{"formula": "C26H28CdN4O8", "sg": "P-1", "xc": "r2SCAN+rVV10", "modulus of rigidity [GPa]": 7.7, "Young's modulus [GPa]": 20.6, "Poisson's ratio (μ)": 0.33, "crystal density [g cm⁻³]": 1.69, "inverse volume compressibility [GPa]": 18.6, "universal anisotropy factor A_U": 3.4}
{"formula": "tetragonal Sc-Zr-Ir compound Sc4ZrIr5", "sg": "P4/mmm", "xc": "r2SCAN", "modulus of rigidity [GPa]": 76.1, "Young's modulus [GPa]": 200, "Poisson's ratio (μ)": 0.31, "crystal density [g cm⁻³]": 12.1, "inverse volume compressibility [GPa]": 179, "universal anisotropy factor A_U": 0.14}
{"formula": "tetragonal Ag3SnSe4 (silver tin selenide)", "sg": "I-42m", "xc": "r2SCAN+rVV10", "modulus of rigidity [GPa]": 9.0, "Young's modulus [GPa]": 25.5, "Poisson's ratio (μ)": 0.42, "crystal density [g cm⁻³]": 5.89, "inverse volume compressibility [GPa]": 55.3, "universal anisotropy factor A_U": 1.8}
{"formula": "monoclinic Ga3AlN4 (gallium aluminum nitride)", "sg": "Pm", "xc": "r2SCAN", "modulus of rigidity [GPa]": 118, "Young's modulus [GPa]": 296, "Poisson's ratio (μ)": 0.25, "crystal density [g cm⁻³]": 5.45, "inverse volume compressibility [GPa]": 201, "universal anisotropy factor A_U": 0.12}
{"formula": "orthorhombic Ba5P2OSe", "sg": "Cmc2_1", "xc": "r2SCAN+rVV10", "modulus of rigidity [GPa]": 15.9, "Young's modulus [GPa]": 40.4, "Poisson's ratio (μ)": 0.27, "crystal density [g cm⁻³]": 4.87, "inverse volume compressibility [GPa]": 27.3, "universal anisotropy factor A_U": 0.80}
{"formula": "tetragonal Sc2FePtC (scandium iron platinum carbide)", "sg": "P4/mmm", "xc": "r2SCAN", "modulus of rigidity [GPa]": 72.1, "Young's modulus [GPa]": 184, "Poisson's ratio (μ)": 0.28, "crystal density [g cm⁻³]": 7.80, "inverse volume compressibility [GPa]": 139, "universal anisotropy factor A_U": 0.78}
{"formula": "La2FeIn8", "sg": "P4/mmm", "xc": "r2SCAN", "modulus of rigidity [GPa]": 33.3, "Young's modulus [GPa]": 83.8, "Poisson's ratio (μ)": 0.26, "crystal density [g cm⁻³]": 7.45, "inverse volume compressibility [GPa]": 57.7, "universal anisotropy factor A_U": 0.03}
{"formula": "orthorhombic La5Ge4 (lanthanum germanide)", "sg": "Pnma", "xc": "r2SCAN", "modulus of rigidity [GPa]": 26.9, "Young's modulus [GPa]": 69.6, "Poisson's ratio (μ)": 0.29, "crystal density [g cm⁻³]": 6.27, "inverse volume compressibility [GPa]": 56.3, "universal anisotropy factor A_U": 1.0}
{"formula": "rhombohedral Hf2In2C (hafnium indium carbide)", "sg": "R-3m", "xc": "r2SCAN", "modulus of rigidity [GPa]": 59.4, "Young's modulus [GPa]": 151, "Poisson's ratio (μ)": 0.27, "crystal density [g cm⁻³]": 10.2, "inverse volume compressibility [GPa]": 111, "universal anisotropy factor A_U": 1.5}
{"formula": "Ni3Pt2Al4", "sg": "C2/m", "xc": "r2SCAN", "modulus of rigidity [GPa]": 66.6, "Young's modulus [GPa]": 179, "Poisson's ratio (μ)": 0.34, "crystal density [g cm⁻³]": 9.68, "inverse volume compressibility [GPa]": 188, "universal anisotropy factor A_U": 1.9}
{"formula": "monoclinic CoRu3As8 (cobalt ruthenium arsenide)", "sg": "P2/m", "xc": "r2SCAN", "modulus of rigidity [GPa]": 114, "Young's modulus [GPa]": 276, "Poisson's ratio (μ)": 0.21, "crystal density [g cm⁻³]": 8.07, "inverse volume compressibility [GPa]": 154, "universal anisotropy factor A_U": 0.50}
{"formula": "trigonal SrLaCu2Sb2 (strontium lanthanum copper antimonide)", "sg": "P-3m1", "xc": "r2SCAN+rVV10", "modulus of rigidity [GPa]": 41.5, "Young's modulus [GPa]": 103, "Poisson's ratio (μ)": 0.24, "crystal density [g cm⁻³]": 6.58, "inverse volume compressibility [GPa]": 64.5, "universal anisotropy factor A_U": 0.21}
{"formula": "tetragonal Y4ScS5 (yttrium scandium sulfide)", "sg": "I4/mmm", "xc": "r2SCAN", "modulus of rigidity [GPa]": 50.0, "Young's modulus [GPa]": 129, "Poisson's ratio (μ)": 0.29, "crystal density [g cm⁻³]": 4.54, "inverse volume compressibility [GPa]": 100, "universal anisotropy factor A_U": 2.4}
{"formula": "orthorhombic Nb3Cl7 (niobium chloride)", "sg": "Cmce", "xc": "r2SCAN", "modulus of rigidity [GPa]": 16.9, "Young's modulus [GPa]": 39.8, "Poisson's ratio (μ)": 0.18, "crystal density [g cm⁻³]": 3.68, "inverse volume compressibility [GPa]": 18.2, "universal anisotropy factor A_U": 0.95, "experiment": "density = 3.78 g/cm³"}
{"formula": "ThAgPO", "sg": "P4/nmm", "xc": "r2SCAN", "modulus of rigidity [GPa]": 65.9, "Young's modulus [GPa]": 168, "Poisson's ratio (μ)": 0.28, "crystal density [g cm⁻³]": 9.20, "inverse volume compressibility [GPa]": 123, "universal anisotropy factor A_U": 0.27}
{"formula": "Zr5TiCo6", "sg": "C2/m", "xc": "r2SCAN", "modulus of rigidity [GPa]": 55.2, "Young's modulus [GPa]": 146, "Poisson's ratio (μ)": 0.32, "crystal density [g cm⁻³]": 7.52, "inverse volume compressibility [GPa]": 136, "universal anisotropy factor A_U": 1.5}
{"formula": "RuPt3", "sg": "P4/nmm", "xc": "r2SCAN", "modulus of rigidity [GPa]": 90.9, "Young's modulus [GPa]": 247, "Poisson's ratio (μ)": 0.36, "crystal density [g cm⁻³]": 19.2, "inverse volume compressibility [GPa]": 286, "universal anisotropy factor A_U": 0.60}
{"formula": "triclinic Rb5Co2O4 (rubidium cobalt oxide)", "sg": "P-1", "xc": "r2SCAN", "modulus of rigidity [GPa]": 9.5, "Young's modulus [GPa]": 25.6, "Poisson's ratio (μ)": 0.35, "crystal density [g cm⁻³]": 4.01, "inverse volume compressibility [GPa]": 27.0, "universal anisotropy factor A_U": 1.3}
{"formula": "cubic AgCo5S8 (silver cobalt sulfide)", "sg": "F-43m", "xc": "r2SCAN", "modulus of rigidity [GPa]": 43.8, "Young's modulus [GPa]": 116, "Poisson's ratio (μ)": 0.32, "crystal density [g cm⁻³]": 4.97, "inverse volume compressibility [GPa]": 110, "universal anisotropy factor A_U": 0.00}
{"formula": "Nb3Cr8Al", "sg": "R3m", "xc": "r2SCAN", "modulus of rigidity [GPa]": 89.4, "Young's modulus [GPa]": 238, "Poisson's ratio (μ)": 0.33, "crystal density [g cm⁻³]": 7.42, "inverse volume compressibility [GPa]": 232, "universal anisotropy factor A_U": 0.10}
{"formula": "triclinic Ag4HgCl7 (silver mercury chloride)", "sg": "P-1", "xc": "r2SCAN+rVV10", "modulus of rigidity [GPa]": 9.3, "Young's modulus [GPa]": 25.4, "Poisson's ratio (μ)": 0.37, "crystal density [g cm⁻³]": 5.33, "inverse volume compressibility [GPa]": 31.9, "universal anisotropy factor A_U": 0.42}
{"formula": "tetragonal Mg-Zr-Cu compound MgZr3Cu4", "sg": "I4/mmm", "xc": "r2SCAN", "modulus of rigidity [GPa]": 30.8, "Young's modulus [GPa]": 84.9, "Poisson's ratio (μ)": 0.38, "crystal density [g cm⁻³]": 6.86, "inverse volume compressibility [GPa]": 116, "universal anisotropy factor A_U": 0.70}
{"formula": "MnNi5Zn4", "sg": "P4/mmm", "xc": "r2SCAN", "modulus of rigidity [GPa]": 63.4, "Young's modulus [GPa]": 169, "Poisson's ratio (μ)": 0.33, "crystal density [g cm⁻³]": 8.63, "inverse volume compressibility [GPa]": 166, "universal anisotropy factor A_U": 4.6}
{"formula": "LiMnAs", "sg": "P4/nmm", "xc": "r2SCAN", "modulus of rigidity [GPa]": 36.1, "Young's modulus [GPa]": 86.6, "Poisson's ratio (μ)": 0.20, "crystal density [g cm⁻³]": 4.17, "inverse volume compressibility [GPa]": 48.0, "universal anisotropy factor A_U": 0.04, "experiment": "density = 4.02 g/cm³ (LiMnP type, measured density)"}